Tl$_3$O$_4$ (Fd-3m), gap: HSE06, wavelength: 365, period: 100, width: 30, height: 150 by Meep, on PBEsol => wire-grid polarisation extinction ratio for 365 nm light 6.2 dB, WGP transmission T (λ = 365 nm) 81 %
Er$_5$Bi$_2$ (Cmcm) by Meep, on r2SCAN => wire-grid polarisation extinction ratio for 365 nm light 29.8 dB, WGP transmission T (λ = 365 nm) 65 %